First-principles data

HISS+SOC predicts that a sheet of GaAl3N3Sb (P3m1) (1 layer) (remark: doubtful) has an electron work function of 4.83 eV.
HSE06 hybrid DFT predicts that a (311)-oriented L12 Rh3Sc surface (film 5.8 angstroms in thickness) has an electron work function of 3.96 eV.
GGA-PBEsol predicts that a (101)-oriented CuFe4Hf5 surface (P4/mmm, no. 123) (film 12.1 angstroms in thickness) has an electron work function of 4.00 eV.
optB88-vdW gives a (0001)-oriented Ni3Ta surface (R-3m, no. 166) (film 6.4 angstroms in thickness) an electron work function of 4.64 eV.
DFT-LDA gives a 2D form of ScHCl (R-3m, no. 166) (1 layer thick) an electron work function of 4.11 eV.
r2SCAN meta-GGA gives the (100) surface of CaAuGa (C2/m) (7.7 Å film) an electron work function of 2.87 eV.
r²SCAN+SOC gives a (110)-oriented RuZr4 surface (I4/m, no. 87) (film 11.0 angstroms in thickness) an electron work function of 3.60 eV.
BEEF-vdW gives a film, in (110) orientation, of InFeZr2 (around 9 Å in thickness, indices relative to the ordered structure's axes, outermost In exchanged for Al) an electron work function of 4.16 eV.